Calculated properties

| crystal | symmetry | system | method | remark | result |
|---|---|---|---|---|---|
| Hf5Co4Zn | P4/mmm | - | DFT (PBEsol) | - | DOS near E_F (about ±0.2 eV) 0.827 states/eV per atom; spin polarization P close to the Fermi level -8.71 %; Voigt–Reuss–Hill shear modulus 50.81 GPa; isotropic Young's modulus in the Voigt–Reuss–Hill (VRH) scheme 137.3 GPa; elastic stiffness constant C11 225.9 GPa; elastic stiffness constant C12 139.7 GPa |
| BaFeN3 | C2/m | (010) surface, 8.9 Å film | HSE06 hybrid DFT | - | DOS near E_F (about ±0.2 eV) 0.067 states/eV per atom; spin polarization P close to the Fermi level 99.99 %; maximum spin magnetic moment on a single atom 2.421 μB |
| AuAg5 | P-62m | (10-10) surface, 4.3 Å film | GAM | doubtful | DOS near E_F (about ±0.2 eV) 0.336 states/eV per atom |
| Ta3Mo | - | (100) film, about 9 Å thick ({110} on the underlying cubic axes) | r2SCAN meta-GGA | - | DOS near E_F (about ±0.2 eV) 0.938 states/eV per atom |
| HfRh2Al5 | I4/mmm | (100)-oriented surface, film thickness 6.1 Å | DFT (PBEsol) | - | DOS near E_F (about ±0.2 eV) 0.664 states/eV per atom |
| Mg2LaInSi | I4mm | - | AM05 | - | DOS near E_F (about ±0.2 eV) 0.549 states/eV per atom |
| ScZrS | P4/nmm | (100) surface, 3.6 Å film | SG4 | - | DOS near E_F (about ±0.2 eV) 0.996 states/eV per atom |
| ScPtSn | - | (110) film, about 9 Å thick | DFT-LDA | - | DOS near E_F (about ±0.2 eV) 0.769 states/eV per atom |
| Ca2Mg4Zn | - | (0001) film, ~15 Å thick, indexed on the ordered crystal's axes, outermost Mg replaced by Li | DFT-LDA | - | DOS near E_F (about ±0.2 eV) 0.640 states/eV per atom |
| MnFePdNi | P3m1 | (11-20)-oriented surface, film thickness 3.8 Å | DFT (PBEsol) | - | DOS near E_F (about ±0.2 eV) 1.101 states/eV per atom; spin polarization P close to the Fermi level -15.63 %; maximum spin magnetic moment on a single atom 3.761 μB |
| Ca5Au4Ge | P4/mmm | (110) surface, 10.0 Å film | r2SCAN meta-GGA | - | DOS near E_F (about ±0.2 eV) 0.569 states/eV per atom |
| Ir2O2F3 | C2/c | (001)-oriented surface, film thickness 13.6 Å | BEEF-vdW | - | DOS near E_F (about ±0.2 eV) 0.563 states/eV per atom |
| Ta8Rh | I4/mmm | (100) surface, 9.7 Å film | HSE06 hybrid DFT | - | DOS near E_F (about ±0.2 eV) 0.676 states/eV per atom |
| Nb2MnSi2 | P4/mbm | (100)-oriented surface, film thickness 12.6 Å | BEEF-vdW | not the ground state | DOS near E_F (about ±0.2 eV) 0.770 states/eV per atom; spin polarization P close to the Fermi level 3.28 %; maximum spin magnetic moment on a single atom 3.335 μB |
| RuCo2Ni2Al5 | Cm | (11-20)-oriented surface, film thickness 8.1 Å | HISS | - | DOS near E_F (about ±0.2 eV) 0.206 states/eV per atom; spin polarization P close to the Fermi level -4.50 %; maximum spin magnetic moment on a single atom 1.764 μB |
| Pd5Ag3 | Fmmm | (110)-oriented surface, film thickness 11.4 Å | r2SCAN+SOC | - | DOS near E_F (about ±0.2 eV) 0.734 states/eV per atom |
| Ni5Si | - | (010) film, ca. 11 Å thick, outermost nickel exchanged for platinum | HSE06 hybrid DFT | - | DOS near E_F (about ±0.2 eV) 0.236 states/eV per atom; spin polarization P close to the Fermi level 3.95 %; maximum spin magnetic moment on a single atom 0.899 μB |
| NaPoSe2 | I41/amd | (001) surface, 11.9 Å film | r2SCAN meta-GGA | - | DOS near E_F (about ±0.2 eV) 0.226 states/eV per atom |
| MnRhCoGa | F-43m | (110)-oriented surface, film thickness 8.2 Å | DFT (PBEsol) | - | DOS near E_F (about ±0.2 eV) 0.892 states/eV per atom; spin polarization P close to the Fermi level 30.39 %; maximum spin magnetic moment on a single atom 3.487 μB |
| Zr4Se3Te5 | Pm | sheet, 1 layer | DFT-LDA | - | DOS near E_F (about ±0.2 eV) 0.238 states/eV per atom |
| CuPtSb | F-43m | (110)-oriented surface, film thickness 6.4 Å | HSEsol | - | DOS near E_F (about ±0.2 eV) 0.289 states/eV per atom |
| ZrPt6Zn5 | Cmmm | (010) surface, 6.0 Å film | HSE06 hybrid DFT | - | DOS near E_F (about ±0.2 eV) 0.460 states/eV per atom |
| Zr2NbIn | P4/mmm | (110)-oriented surface, film thickness 9.9 Å | DFT (PBEsol) | - | DOS near E_F (about ±0.2 eV) 1.266 states/eV per atom |
| Ca2RhZn3 | P63/mmc | (10-10)-oriented surface, film thickness 13.8 Å | r2SCAN+SOC | - | DOS near E_F (about ±0.2 eV) 0.539 states/eV per atom |